AlSiS3 in C2/m by optB86b-vdW → ρ_calc 2.61 g cm⁻³, energy relative to competing phases 22 meV atom⁻¹
trigonal Li2Sr3CaY2Mg10N12 in P3m1 by DFT-r2SCAN → formation energy per atom -0.99 eV atom⁻¹
Ba2TbGaSe5 in Cmc21 by DFT-HSE06 (remark: 4f moments left out) → net magnetic moment μ 0.00 μB per atom
cubic Y6Ti17O43 in F-43m by r²SCAN, with faces that a learned potential relaxed and DFT didn't → formation energy of a 5 nm nanoparticle from MLIP-relaxed slabs (no DFT relaxation) -3.320 eV atom⁻¹
cubic Ru2TiGe in Fm-3m by DFT-r2SCAN → modulus of rigidity 133 GPa, elastic modulus 339 GPa
monoclinic AlTaO4 (11-1) in P2/c by DFT-r2SCAN → E_vac − E_VBM 7.33 eV
Pt3AuPb4 in P-3m1 by DFT-r2SCAN → volume per atom 23.2 Å³ per atom
monoclinic PbSnS2 in Cm by vdW-DF3-opt2 → formation energy per atom -0.55 eV atom⁻¹
rhombohedral Cd6Zr7Tc(BO3)14 in R-3 by DFT-r2SCAN → modulus of rigidity 57 GPa, elastic modulus 152 GPa
orthorhombic Ti2CuZnGe2 in Pmn2_1 by DFT-r2SCAN → modulus of rigidity 63 GPa, elastic modulus 164 GPa
CuMgZn10S11Cl in Pmc21 by r²SCAN+rVV10 → ρ_calc 3.98 g cm⁻³, energy relative to competing phases 36 meV atom⁻¹, cohesive energy Ec 3.40 eV atom⁻¹
trigonal GaHfO3 in P-31m by DFT-r2SCAN → formation energy per atom -2.84 eV atom⁻¹